DFT results

Ba$_{2}$Ag$_{4}$Sn$_{2}$SeS$_{5}$Te$_{2}$ (space group P1) by HLE16 => CBM effective mass 0.84 m_e
Cr$_{4}$Zn$_{2}$CP (space group P$\bar{3}$m1) by GGA-PBEsol => elastic stiffness constant C$_{13}$ 132.2 GPa, elastic stiffness constant C$_{33}$ 338.7 GPa, elastic stiffness constant C$_{44}$ 101.0 GPa, Poisson's ratio (Voigt–Reuss–Hill average) 0.263, polycrystalline longitudinal sound velocity 6.746 km s⁻¹, transverse wave speed c$_{T}$ in a polycrystalline solid 3.827 km s⁻¹
LuIrAl (space group P-62m), -1.2% biaxial strain in the (0001) plane by PET-OMAD-S (machine-learned potential) => strain energy 1.395 meV atom⁻¹, mean biaxial stress (tension positive) -1.265 GPa
CoPd2IrGe8 (space group C2) by r²SCAN => unit-cell edge length a 5.880 angstrom, lattice parameter b 11.39 angstrom, lattice parameter c 5.819 angstrom, ρ 8.903 g/cm3, mean nearest-neighbour distance 2.515 angstrom, β (conventional cell) 90.10 deg